Simulation summary

With optB88-vdW//rev-vdW-DF2, we obtain for the reaction Mo(CH3NCH2)* → Mo* + CH3NCH2* on Si-terminated hexagonal MoSi2(10-11) (remark: this method puts whole depositions too far uphill) a reaction energy E_rxn, non-interacting separate adsorbates of 0.06 eV.
With r2SCAN+rVV10//rev-vdW-DF2, we obtain for the surface reaction CH₂C(O)CHN(CH₂)CH₂O_ads → CH₂N(CH₂)CHC(CH₂)O_ads + O_ads on single-crystal Cu(111) (remark: not checked against measurements) a reaction energy E_rxn, non-interacting separate adsorbates of 0.41 eV.
Calculations on the surface reaction Al(CH₃)₂F_ads → Al(CH₃)₂_ads + F_ads on single-crystal W(110) with optB88-vdW//rev-vdW-DF2 (remark: this method puts whole depositions too far uphill; a bond is so stretched that an adsorbate may be little more than its pieces) yield a reaction energy E_rxn, non-interacting separate adsorbates of 0.46 eV.
Calculations on the ring-opening step cyclo[CCHCHCHCHCH]* -> CHCHCHCCHCH* on the Ru(101̄1) surface with RPBE//rev-vdW-DF2 (remark: not checked against measurements) yield a reaction energy E_rxn, non-interacting separate adsorbates of 0.06 eV.
With optB88-vdW//rev-vdW-DF2, we obtain for cyclo[CH(O)CHCHCHCHCH]* + O* → cyclo[CCHCH(O)CHCHCH]* + OH* on Rh(211) (remark: not checked against measurements) a reaction energy E_rxn, non-interacting separate adsorbates of 0.34 eV.
With RPBE//rev-vdW-DF2, we obtain for the dissociation of Al(Me-amd)Cl* into AlCl* and Me-amd* on Al/Ni-terminated NiAl(110) (Me-amd: N,N'-dimethylacetamidinate) (remark: this method puts whole depositions too far uphill) a reaction energy E_rxn, non-interacting separate adsorbates of 0.48 eV.
With RPBE//rev-vdW-DF2, we obtain for the fragmentation of cyclo[CH(SiCl)CHCHCHCH] into Cp and SiCl (all species adsorbed) on the (210) plane of TiSi (Si termination, axes ordered b < c < a) (remark: not checked against measurements) a reaction energy E_rxn, non-interacting separate adsorbates of -0.16 eV.
Calculations on the surface reaction CH₂CHCHC_ads → CHCHCHC_ads + H_ads on single-crystal Ir(111) with r2SCAN+rVV10//rev-vdW-DF2 (remark: not checked against measurements) yield a reaction energy E_rxn, non-interacting separate adsorbates of -0.13 eV.